First-principles data

Calculations on the nickel scandium oxide NiScO₃ (P2₁/c, #14) with r2SCAN+U yield a largest local moment of 1.52 μ_B, a μ_0M_s of 0.24 T and a magnetic energy difference ΔE = E_other − EFM (lowest-energy other order) of 17 meV per magnetic atom.
With r2SCAN+U, we obtain for manganese pyroantimonate (Mn₂Sb₂O₇) (P3₁, #144) (remark: the magnetic order is undecided) a largest local moment of 4.31 μ_B, a μ_0M_s of 0.00 T and a magnetic energy difference ΔE = E_other − EFM (lowest-energy other order) of -8 meV per magnetic atom.
Calculations on cupric oxide (CuO) (P4₂/m, #84) with r2SCAN+U yield a largest local moment of 0.66 μ_B, a μ_0M_s of 0.00 T and a magnetic energy difference ΔE = E_other − EFM (lowest-energy other order) of -34 meV per magnetic atom. When CuO (monoclinic, C2/c) is measured, the ordered moment is 0.6 μB (for Cu).
Calculations on Y₄Cr₂NbSbO₁₄ (C2, #5) with r2SCAN+U (remark: the magnetic order is undecided) yield a largest local moment of 2.43 μ_B, a μ_0M_s of 0.26 T and a magnetic energy difference ΔE = E_other − EFM (lowest-energy other order) of -1 meV per magnetic atom.
With r2SCAN, we obtain for the vanadium platinum nitride V₃PtN (Pm3̄m, #221) a largest local moment of 0.91 μ_B, a μ_0M_s of 0.00 T, an absolute value of the spin polarization at EF of 0.00 % and a magnetic energy difference ΔE = E_other − EFM (lowest-energy other order) of -45 meV per magnetic atom.
With r2SCAN, we obtain for the radium technetium oxide RaTcO₃ (P6₃/mmc, #194) a largest local moment of 1.43 μ_B, a μ_0M_s of 0.00 T and a magnetic energy difference ΔE = E_other − EFM (lowest-energy other order) of -272 meV per magnetic atom.
Calculations on MnGe(BO₃)₂ (P312, #149) with r2SCAN+U yield a largest local moment of 4.32 μ_B, a μ_0M_s of 0.00 T and a magnetic energy difference ΔE = E_other − EFM (lowest-energy other order) of -3 meV per magnetic atom.
Calculations on the tantalum vanadium oxide TaVO₄ (P4̄2₁m, #113) with r2SCAN+U yield a largest local moment of 1.54 μ_B, a μ_0M_s of 0.00 T and a magnetic energy difference ΔE = E_other − EFM (lowest-energy other order) of -2.2 meV per magnetic atom.